DFT results

Task: estimate the PET-MAD-S 1.6 (machine-learned potential) result for zinc-blende HfC [F-43m].
Answer: mean atomic volume 16 Å^3/atom

Q: What does PBEsol give for Zr2TiN3(001) [No. 139] (film thickness 20.3 Å)?
A: The density of electronic states g(E) within roughly 0.2 eV on either side of the Fermi level is 0.357 states/eV per atom.

Q: What does r2SCAN give for Hf4NbC3N2(010) [No. 44] (film thickness 4.5 Å)?
A: The work function φ is 2.6 eV.

Task: estimate the HSE06 result for wurtzite copper(I) iodide.
Answer: calculated bandgap 2.6 eV
In experiments on CuI (F-43m), the band gap is 3.0 eV (approximate).

Q: What does PET-OMAD-S (machine-learned potential) give for a neutral Sn monovacancy in BaCdSnH2 [No. 156] (40-site supercell, all Δμ = 0 relative to the elemental phases)?
A: The E_form is 2.2 eV.

Task: estimate the SevenNet-0 (machine-learned potential) result for ordered NiGe0.5Si0.5(010) [No. 11] (film thickness 3.4 Å).
Answer: surface energy σ 1.1 J m⁻²

Q: What does r2SCAN+rVV10 give for Bi substituting for Se (site 2 of 2) in WMo3Se4Te4 [P-6m2] (25% Bi)?
A: The calculated energy gap between occupied and unoccupied states is 0.000 eV.

Q: What does PBEsol+D3(BJ) give for the (11-20) surface of GaAl2As2P [P3m1] (5.9 Å film)?
A: The EA is 5.0 eV.

Q: What does HSE06@PBE give for wurtzite gallium phosphide(10-10) (film thickness 10.1 Å)?
A: The valence band maximum below the vacuum level is 5.7 eV.
Measurements on GaP (F-43m) find an ionisation energy of 6.01 eV.

Q: What does PBE give for ordered In0.5Ga0.5Bi(11-20) [No. 156] (film thickness 9.2 Å)?
A: The EA is 3.6 eV.

Task: estimate the PET-OMat-S (machine-learned potential) result for TiTaAlC(10-10) [No. 164] (film thickness 8.0 Å).
Answer: surface energy σ 2.6 J m⁻²

Task: estimate the MACE-MPA-0 (machine-learned potential) result for a Fe atom occupying an Al lattice site in Ti4CdAlC2 [No. 187] (1/4 substitution).
Answer: substitutional energy 1.8 eV